Calculated properties

optB86b-vdW predicts that Sb3Se4 in R-3m, rhombohedral has a calculated band gap of 0.0 eV.
PBEsol predicts that the Ir2NiGe4 (001) surface in C2/m, monoclinic (slab thickness = 11.1 Å) has an E_vac − E_F of 4.8 eV.
r2SCAN predicts that substitutional Si on the Al site (site 1 of 3) in In3Al3NP5 in P3m1, trigonal (1 of 9 replaced) has a lattice parameter along the a axis of 3.906 Å, a lattice constant c of 19.28 Å, an average distance from the dopant site to its 4 nearest neighbors of 2.294 Å and a lattice volume change on a per-atom basis of -0.245 %.
PBEsol gives a neutral Si vacancy in Co6BSi2 in P-62m, hexagonal (27-atom supercell, referenced to the pure elements) an E_f of 3.0 eV.